1. amorphous Si3N4 with 4.3 NH2 and 4.3 NH per nm², reaction C4H11N* → C4H8 + H2N* + H* at a full inhibitor layer of butylamine (bound by BuNH2 → C4H11N*; 1.7 per nm²), 1.16 nm² cell: transition-state theory on HSE06-D3(BJ)//r²SCAN+rVV10 (remark: r2SCAN+rVV10 missed its lab check on layers' densities and losses; its edge-sharing tetrahedra may be unusually reactive; one patch of a glass that a learned potential made; other bonds change too; the initial surface has a lower form; the loss may only thin the layer; the slab has a lower form) log10 of the net rate per site in s⁻¹, ignoring competing reactions (150 °C) -5.9, log10 of the net rate per site in s⁻¹, ignoring competing reactions (250 °C) -2.4, log10 of the net rate per site in s⁻¹, ignoring competing reactions (350 °C) 0.1, log10 of the net rate per site in s⁻¹, ignoring competing reactions (450 °C) 1.9
2. a-SiO2 slab with 4.1 surface OH per nm², reaction O-H* + Mo(NtBu)2(NMe2)2 → O-Mo(NtBu)2(NMe2)* + HNMe2 (Mo(NtBu)2(NMe2)2 = bis(tert-butylimido)bis(dimethylamido)molybdenum) at a full inhibitor layer of (dimethylamino)trimethylsilane (bound by SiMe3(NMe2) + H* → SiC3H9* + C2H7N; 2.8 per nm²), 1.45 nm² cell, gas at 10 Pa: transition-state theory on r²SCAN+rVV10 (remark: not checked against measurements; one patch of a glass that a learned potential made; the slab has a lower form; with estimated vibrations) log10 of the net rate per site in s⁻¹, ignoring competing reactions (150 °C) -26.4, log10 of the net rate per site in s⁻¹, ignoring competing reactions (250 °C) -22.9, log10 of the net rate per site in s⁻¹, ignoring competing reactions (350 °C) -20.5
3. clean Ru(0001) surface, reaction Hf(NMe2)4 → Hf(NMe2)3* + NMe2* (Hf(NMe2)4 = tetrakis(dimethylamido)hafnium) at a full inhibitor layer of trimethylamine (bound by NMe3 → C3H8N* + ½ H2; 3.2 per nm²), less one molecule per cell,, 1.57 nm² cell, gas at 10 Pa: transition-state theory on r²SCAN+rVV10 (remark: not checked against measurements; from a constrained structure, not a true saddle; the inhibitors move aside, over an unknown barrier; the product can fall back, so it assumes a further step that takes 1 s; with estimated vibrations) log10 of the net rate per site in s⁻¹, ignoring competing reactions (150 °C) -8.4, log10 of the net rate per site in s⁻¹, ignoring competing reactions (250 °C) -10.6, log10 of the net rate per site in s⁻¹, ignoring competing reactions (350 °C) -12.1